First-principles data

Task: estimate the DFT-PBEsol result for In₂AgAu₃Sn₃ (P3m1) (applied [11-20]–[0001] shear of +4.5%).
Answer: energy relative to the unstrained cell 1.691 meV/atom and shear stress 0.635 GPa

Q: What does MACE-MPA-0 (machine-learned potential) give for antiperovskite Ba3SnO (Pm-3m) (+1.5% uniaxial strain along [001])?
A: The energy relative to the unstrained cell is 1.372 meV/atom and the uniaxial stress, positive in tension is 0.861 GPa.

Task: estimate the DFT-PBEsol result for Cu₃BiO₆ (Cmmm).
Answer: density of states within about 0.2 eV of the Fermi level 0.871 states/eV per atom

Task: estimate the AM05 result for TaVCN (R-3m).
Answer: density of states within about 0.2 eV of the Fermi level 0.394 states/eV per atom

Task: estimate the DFT-r2SCAN result for Cs₂Rb₂KCuBi₂ (R-3m) (remark: doubtful).
Answer: hole mass (harmonic mean over directions) 1.927 m_e

Task: estimate the DFT-r2SCAN result for tristrontium dibismuthide (R-3).
Answer: volume 40 Å³/atom

Task: estimate the r²SCAN+D3(BJ) result for HfZrS6 (Pm).
Answer: lattice constant a 5.113 Å, lattice constant b 3.608 Å, lattice constant c 8.970 Å, density 4.676 g/cm³, mean distance to the nearest neighbour 2.326 Å and β of the conventional cell 97.30 °

Task: estimate the PBEsol+DMFT result for CuAl2-type iron digermanide (+3% strain along [100], no Poisson relaxation).
Answer: largest lasting moment of a d shell in the paramagnet 1.025 μB, largest instantaneous moment of a d shell 1.947 μB and mass enhancement of the quasiparticles 2.855

Task: estimate the MACE-MPA-0 (machine-learned potential) result for MgPb3SnTe5 (R3m) (R3m order with 21% unlike pairs).
Answer: volume 33 Å³/atom

Q: What does HSE06+D3(BJ) give for In3GaSe3S (R3m)?
A: The calculated band gap is 1.3 eV.

Task: estimate the DFT (LDA) result for In₃PSb₂ (P4/mmm).
Answer: calculated band gap 0.0 eV

Task: estimate the DFT-r2SCAN result for Ba₂GeSe₄ (P2₁/m).
Answer: electron effective mass 0.43 m_e